Calculated properties

CaSc<sub>2</sub>ZrO<sub>6</sub> (#146) (strained +2.4% in shear between [11-20] and [0001]) was studied in GLLB-SC, where its calculated band gap equals 7.65 eV.
Rb2MgSiTe4 (I-42m) was studied in BLYP, where its hole mass (harmonic mean over directions) equals 1.302 m_e, its shear modulus (Hill average) equals 5.98 GPa, its Young's modulus (Hill average) equals 15.50 GPa, its elastic constant C11 equals 20.10 GPa and its elastic constant C12 equals 8.93 GPa.
Within PBEsol, In2CF2 (P-3m1) is found to have an energy of formation of -0.81 eV/atom.
Within HSE06, CaZn<sub>2</sub>Ge<sub>2</sub> (#12) is found to have a density of states within about 0.2 eV of the Fermi level of 0.104 states/eV per atom.
Within rev-vdW-DF2, RuRh<sub>2</sub>Pd (#123) is found to have a density of states within about 0.2 eV of the Fermi level of 1.163 states/eV per atom and a mean Fermi velocity of 4.363 10⁵ m/s.
Within r²SCAN, W<sub>2</sub>TiC<sub>3</sub> (#139) is found to have a calculated band gap of 0.00 eV.
Within MACE-MPA-0 (machine-learned potential), Ta<sub>3</sub>TiC<sub>2</sub> (#164) is found to have an elastic constant C44 of 73.60 GPa, a highest zone-centre vibration of the computed cell of 621.1 cm⁻¹, an energy of mixing from Ti2C and Ta2C in the P-3m1 structure of -13.19 meV/atom, a Poisson's ratio (Hill average) of 0.312, a longitudinal speed of sound in a polycrystal of 5.500 km/s and a transverse speed of sound in a polycrystal of 2.874 km/s.
Within r²SCAN, KBaSrO6I (R3) is found to have an elastic constant C33 of 102.5 GPa, an elastic constant C44 of 18.44 GPa, a Poisson's ratio (Hill average) of 0.288, a longitudinal speed of sound in a polycrystal of 4.191 km/s, a transverse speed of sound in a polycrystal of 2.286 km/s and an elastic Debye temperature of 288.5 K.